DFT results

NiZnAs [F-43m] was studied in r2SCAN+rVV10, where its electronic density of states near the Fermi level (within about 0.4 eV) equals 0.416 states/eV per atom.
MgLa3Al2 [P-3m1] was studied in GGA-PBEsol, where its electronic density of states near the Fermi level (within about 0.4 eV) equals 0.750 states/eV per atom.
Within HSE, a neutral Si interstitial in Mg2Si [P-62m] (54-atom cell) is found to have an electronic density of states near the Fermi level (within about 0.4 eV) of 0.097 states/eV per atom.
Within r²SCAN, Sn substituting for Al (14-fold site) in Ti2Co4Al3 [P-3m1] (1 in 12) is found to have an electronic density of states near the Fermi level (within about 0.4 eV) of 0.415 states/eV per atom, a spin polarization around the Fermi energy of 29.04 %, a net spin magnetisation per cell of 16.49 μB and a largest local magnetic moment (spin contribution) of 1.357 μB.
Within r2SCAN+SOC, Zn substituting for Al in Ni2Cu3Al3 [P-62m] (1 in 9) is found to have an electronic density of states near the Fermi level (within about 0.4 eV) of 0.318 states/eV per atom.
Within GGA-PBEsol, CoNiAgAl3 [I4/mmm] is found to have an electronic density of states near the Fermi level (within about 0.4 eV) of 0.505 states/eV per atom, a Voigt–Reuss–Hill shear modulus of 58.64 GPa, a polycrystalline Young's modulus (Hill) of 155.3 GPa, a frequency of the highest optical mode at Γ in the computed cell of 359.8 cm^-1, an enthalpy of mixing ΔH_mix from the P4/mmm end members Co2AgAl3 and Ni2AgAl3 of 14.76 meV/atom and a Poisson's ratio from the Hill-averaged bulk and shear moduli of 0.324.
2H-TaSe2 was studied in LDA, where its electronic density of states near the Fermi level (within about 0.4 eV) equals 0.661 states/eV per atom.
Within GFN1-xTB (tight binding), a neutral Ag monovacancy in a sheet of AgBrCl (calculated in a cell of 36 atoms) (remark: doubtful: it relaxed to a cell whose proportions differ from the given one's by over 8%) is found to have an electronic density of states near the Fermi level (within about 0.4 eV) of 0.291 states/eV per atom.
Ga at the Si position (site 3 of 3) in Ti3Ta3Si4 [C2] (1/12 substitution) was studied in HISS, where its electronic density of states near the Fermi level (within about 0.4 eV) equals 0.270 states/eV per atom.
A neutral N interstitial defect in Ba2Sr2Pd [P4/mmm] (calculated in a cell of 30 atoms) was studied in r2SCAN+SOC, where its electronic density of states near the Fermi level (within about 0.4 eV) equals 0.745 states/eV per atom.
W2TiMoS8 [Pmm2] was studied in HSE06+D3(BJ), where its electronic density of states near the Fermi level (within about 0.4 eV) equals 0.166 states/eV per atom.
Ta at the Nb position in Nb2Ru6B [Fm-3m] (1/8 substitution) was studied in r²SCAN, where its electronic density of states near the Fermi level (within about 0.4 eV) equals 0.657 states/eV per atom.
A neutral Rh-on-Co antisite (next to 6 Co, 4 Pt and 2 Rh) in RhCo5Pt2 [I4/mmm] (32-atom cell) was studied in r²SCAN, where its electronic density of states near the Fermi level (within about 0.4 eV) equals 0.876 states/eV per atom, its spin polarization around the Fermi energy equals -64.04 %, its net spin magnetisation per cell equals 46.9 μB and its largest local magnetic moment (spin contribution) equals 2.184 μB.
ZrTiSn2S4Se4 [P-1] was studied in optB88-vdW, where its electronic density of states near the Fermi level (within about 0.4 eV) equals 0.322 states/eV per atom.
Within r2SCAN+D3(BJ)-ATM, a neutral Mo-on-Nb antisite defect in Ti2NbMo5 [I4/mmm] (calculated in a cell of 32 atoms) is found to have an electronic density of states near the Fermi level (within about 0.4 eV) of 0.942 states/eV per atom.
Pd substituting for Cu (next to 6 Co and 6 Cu) in Co3Cu5 [R-3m] (5% Pd) was studied in r²SCAN, where its electronic density of states near the Fermi level (within about 0.4 eV) equals 0.543 states/eV per atom, its spin polarization around the Fermi energy equals -48.76 %, its net spin magnetisation per cell equals 21.64 μB and its largest local magnetic moment (spin contribution) equals 1.889 μB.
Within r²SCAN, Hf at the Zr position (site 2 of 3) in Zr3Ta4C7 [Cm] (1/9 substitution) is found to have an electronic density of states near the Fermi level (within about 0.4 eV) of 0.256 states/eV per atom.
A neutral Zn monovacancy (4-fold site) in Ba2Pd4Zn3Ga [P-4m2] (calculated in a cell of 30 atoms) was studied in SG4, where its electronic density of states near the Fermi level (within about 0.4 eV) equals 0.453 states/eV per atom.
Pu4BiSb3 [Pm-3m] was studied in HSE, where its electronic density of states near the Fermi level (within about 0.4 eV) equals 0.475 states/eV per atom, its spin polarization around the Fermi energy equals 81.07 % and its largest local magnetic moment (spin contribution) equals 5.094 μB.
Within GGA-PBEsol, Pd substituting for Ta in θ-TaN [P-6m2] (12.5% Pd) is found to have an electronic density of states near the Fermi level (within about 0.4 eV) of 0.282 states/eV per atom.
Within GGA-PBEsol, Pt substituting for Ir in MgYIr4 [F-43m] (25% Pt) is found to have an electronic density of states near the Fermi level (within about 0.4 eV) of 0.743 states/eV per atom.
Within BEEF-vdW, a neutral Au monovacancy (8-fold site) in Y4Au3Zn [P4/mmm] (calculated in a cell of 32 atoms) (remark: doubtful) is found to have an electronic density of states near the Fermi level (within about 0.4 eV) of 0.786 states/eV per atom.
Cl substituting for Se in Zr2Se [P63/mmc] (1 in 8) was studied in r2SCAN+D3(BJ)-ATM, where its electronic density of states near the Fermi level (within about 0.4 eV) equals 0.639 states/eV per atom.
Within GGA-PBEsol, TiNbMo6 [P4/mmm] is found to have an electronic density of states near the Fermi level (within about 0.4 eV) of 0.637 states/eV per atom.